DFT results

Calculations on TaW2CN2 (P-6m2) with PET-MAD-S 1.6 (machine-learned potential) yield an elastic constant C44 of 170.1 GPa, a Voigt-Reuss-Hill Poisson ratio ν_VRH of 0.255, an isotropic aggregate V_P of 5.771 km/s, a transverse acoustic velocity v_T in polycrystalline form of 3.308 km/s and a Debye temperature from elastic wave velocities of 499.7 K. Calculations on Ti2RhCu (P4mm) with PET-OMat-S (machine-learned potential) yield an elastic constant C44 of 88.45 GPa, a Voigt-Reuss-Hill Poisson ratio ν_VRH of 0.327, an isotropic aggregate V_P of 5.456 km/s, a transverse acoustic velocity v_T in polycrystalline form of 2.768 km/s and a Debye temperature from elastic wave velocities of 377.0 K. With GGA-PBEsol, we obtain for HgZnSe2 (R3m) an elastic constant C44 of 17.76 GPa, a Voigt-Reuss-Hill Poisson ratio ν_VRH of 0.346, an isotropic aggregate V_P of 3.450 km/s, a transverse acoustic velocity v_T in polycrystalline form of 1.673 km/s and a Debye temperature from elastic wave velocities of 190.0 K. With GGA-PBEsol, we obtain for rock-salt MgSe (Fm-3m) an elastic constant C44 of 42.92 GPa, a Voigt-Reuss-Hill Poisson ratio ν_VRH of 0.222, an isotropic aggregate V_P of 5.414 km/s, a transverse acoustic velocity v_T in polycrystalline form of 3.236 km/s and a Debye temperature from elastic wave velocities of 391.2 K.